Simulation summary

Formula  Space group  System  Theory  Remark  Result
Hf2Nb4CN5  P3m1  neutral Nb vacancy (site 4 of 4), 48-atom cell  optB88-vdW  -  density of states within about 0.4 eV of the Fermi level 0.308 states/eV per atom
AlB2-type magnesium diboride  P6/mmm  magnesium-site copper, 4.17% Cu doping  SCAN+rVV10  doubtful: the k-mesh, or the interpolation on it, may be too coarse  density of states within about 0.4 eV of the Fermi level 0.204 states/eV per atom
FeNiB  Pnma  boron-site oxygen, 1 out of 8  HSE  -  density of states within about 0.4 eV of the Fermi level 0.200 states/eV per atom; spin polarisation near the Fermi level -15.35 %; net spin moment of the cell 26.26 μB; largest spin moment on one atom 3.257 μB
MgZr3  Pmmn  neutral magnesium vacancy, 32 atoms per supercell  r²SCAN  -  density of states within about 0.4 eV of the Fermi level 1.101 states/eV per atom
TiNb2C  Pmn2_1  -  GGA-PBEsol  -  density of states within about 0.4 eV of the Fermi level 0.636 states/eV per atom; energy of mixing from Nb3C and Ti3C in the Pmmn structure -6.656 meV/atom
LaPtPdIn  P-6m2  platinum-site nickel, 1 out of 8  HISS  -  density of states within about 0.4 eV of the Fermi level 0.377 states/eV per atom
PtNi6AgAl8  Cmmm  -  GAM  -  density of states within about 0.4 eV of the Fermi level 0.399 states/eV per atom
Pd2Ge  P31m  palladium-site copper (11-fold site), 1 out of 18  GGA-PBEsol  -  density of states within about 0.4 eV of the Fermi level 0.215 states/eV per atom
Hf2Ti3Rh  R-3m  rhodium-site ruthenium, 1 out of 4  DFT-LDA  -  density of states within about 0.4 eV of the Fermi level 1.260 states/eV per atom
V6CoPd  Pm-3  -  DFT-LDA  -  density of states within about 0.4 eV of the Fermi level 1.272 states/eV per atom
Ru2NiCuAl2  P4mm  -  GGA-PBEsol  -  density of states within about 0.4 eV of the Fermi level 0.912 states/eV per atom
Y2ScGa2  P4/mbm  yttrium-site lutetium, 1 out of 12  HSE  -  density of states within about 0.4 eV of the Fermi level 0.654 states/eV per atom
Sr2MgZn4Si3  P-4m2  neutral strontium vacancy, 30 atoms per supercell  r²SCAN  -  density of states within about 0.4 eV of the Fermi level 0.280 states/eV per atom
TiCu7Al5  C2  neutral Cu vacancy (site 3 of 3), 26-atom cell  HSE  -  density of states within about 0.4 eV of the Fermi level 0.288 states/eV per atom
LaCoNiAs2  Cmme  arsenic-site gallium (4-fold site), 1 out of 12  HSE  -  density of states within about 0.4 eV of the Fermi level 0.393 states/eV per atom
CmO2  Fm-3m  Ta substituting for Cm, 1 in 8  SCAN+rVV10  doubtful  density of states within about 0.4 eV of the Fermi level 0.482 states/eV per atom; spin polarisation near the Fermi level 100 %
Ti7Cu3Al4  P4mm  -  GGA-PBEsol  -  density of states within about 0.4 eV of the Fermi level 0.952 states/eV per atom
MgLa2CBi  P4/mmm  -  GGA-PBEsol  -  density of states within about 0.4 eV of the Fermi level 0.467 states/eV per atom
infinite-layer SrCuO2  -  strontium-site sodium, 1 out of 8  HSE  -  density of states within about 0.4 eV of the Fermi level 0.162 states/eV per atom
Ni7B3  P63mc  neutral Ni vacancy (site 3 of 3), 40-atom cell  r²SCAN  -  density of states within about 0.4 eV of the Fermi level 0.556 states/eV per atom
Ca6As3O2  Fmmm  arsenic-site germanium (8-fold site), 1 out of 9  DFT-LDA  -  density of states within about 0.4 eV of the Fermi level 0.467 states/eV per atom
alpha-ThSi2-type calcium disilicide  -  calcium-site cadmium, 1 out of 18  DFT-LDA  -  density of states within about 0.4 eV of the Fermi level 0.309 states/eV per atom
MoAl5  P6_322  aluminum-site indium (site 2 of 3), 1 out of 30  r²SCAN  -  density of states within about 0.4 eV of the Fermi level 0.184 states/eV per atom
hafnium(II) oxide (HfO)  P-62m  -  r²SCAN  -  density of states within about 0.4 eV of the Fermi level 0.040 states/eV per atom